Simulation summary

ordered Mg2PtIn0.5Al0.5 in No. 187, substitutional cadmium impurity at the indium site (Cd_In), site fraction 1/4 / r2SCAN / substitution energy: 0.63 eV